DFT results

Within r²SCAN+rVV10, Ag2I2Cl5 (space group No. 12) is found to have a states at the Fermi level of 0.39 per eV per atom.
Y4RuCu2In (space group R-3m) was studied in DFT-r2SCAN, where its plasma frequency equals 3.76 eV, its rms Fermi velocity equals 4.99 ×10⁵ m/s, its resistivity times mean free path equals 18.0 ×10⁻¹⁶ Ω m², its lowest plasma frequency equals 3.06 eV, its highest plasma frequency equals 4.07 eV and its resistivity times mean free path along best axis equals 15.5 ×10⁻¹⁶ Ω m².
Within DFT-r2SCAN, UPbO4 (space group No. 15) is found to have an energy of formation of -2.7 eV per atom.
The 119Sn Mössbauer spectrum of Ca3Sn (space group P63/m) was studied in DFT-r2SCAN, where its isomer shift against CaSnO3 or SnO2 (Sn) equals 1.76 mm/s, its quadrupole splitting (Sn) equals 0.16 mm/s, its field gradient Vzz (Sn) equals -1.95 ×10²¹ V/m² and its field gradient's asymmetry (Sn) equals 0.00.
Within DFT-r2SCAN, In2Rh (space group No. 123) is found to have an energy of formation of -0.4 eV per atom.
Within DFT-r2SCAN, Pb2CmSbO6 (space group No. 15) is found to have a sizes of spin moments (with spin-orbit coupling, Cm) of 6.15 μB.
Within DFT-r2SCAN, Co3YGe2 (space group No. 191) is found to have a nearest neighbours (Co–Ge) of 2.35 Å and a nearest neighbours (Y–Ge) of 3.03 Å.
Within DFT-r2SCAN, Na3Y3B4O12 (space group No. 186) is found to have a distance to the next valence band of 0.17 eV.
SrPt2Ga5 (space group Immm) was studied in DFT-r2SCAN, where its colour CIELAB (L*) equals 84, its colour CIELAB (a*) equals 1, its colour CIELAB (b*) equals 4 and its colour CIELAB (C*) equals 4.
Within DFT-r2SCAN, NpP (space group Fm-3m) is found to have a mean Bader basin volume (Np) of 21.3 Å³ and a mean Bader basin volume (P) of 26.5 Å³.
La2InSn8 (space group P4/mmm) was studied in DFT-r2SCAN, where its energy of formation equals -0.3 eV per atom.
Mg2ICl3 (space group P-3m1) was studied in r²SCAN+rVV10, where its nearest neighbours (Mg–Cl) equals 2.52 Å and its nearest neighbours (Mg–I) equals 2.86 Å.